| crystal | symmetry | case | observed | method | result |
|---|---|---|---|---|---|
| K<sub>4</sub>S<sub>4</sub>Sn | P-43m | - | - | GGA-PBE | effective mass of electrons 0.42 m_e |
| Al<sub>2</sub>Au<sub>2</sub>Pr | P4/nmm | (110)-plane biaxial strain: +0.75% | - | GGA-PBEsol | average volume per atom 19.9 Å³ per atom |
| Ge<sub>3</sub>Nb<sub>4</sub>Si<sub>5</sub>Ti<sub>4</sub> | Pm | - | - | GGA-PBEsol | E<sub>form</sub> -0.48 eV/atom |
| manganese aluminum | Pm-3m | - | a = 2.98 Å (CsCl type); MnAl (τ (L1_0), P4/mmm): density 5.2 g/cm³ | GGA-PBE | mass per unit volume 5.311 g/cm3; mean nearest-neighbour (NN) spacing 2.553 Å; lattice constant a 2.948 Å; average distance from the Mn site to its 8 nearest neighbors 2.553 Å |
| Be<sub>2</sub>S<sub>3</sub>SeZn<sub>2</sub> | P3m1 | - | - | GGA-PBEsol | B<sub>0</sub> 82 GPa |
| Mg3BIn | Pm-3m | - | - | WC | density of states within about 0.2 eV of the Fermi energy 0.420 states/eV per atom |
| O<sub>8</sub>TaV<sub>3</sub> | Cmmm | (100)-plane biaxial strain: -0.8% | - | GGA-PBEsol | lattice constant a 6.507 Å; lattice constant b 6.470 Å; lattice constant c 5.753 Å; mass per unit volume 6.332 g/cm3; mean nearest-neighbour (NN) spacing 1.925 Å; minimum first-shell distance around Ta 1.975 Å |
| HfO<sub>8</sub>SiSn<sub>2</sub> | P2/m | - | - | GGA-PBEsol | average distance from the Sn site to its 6 nearest neighbors 2.060 Å |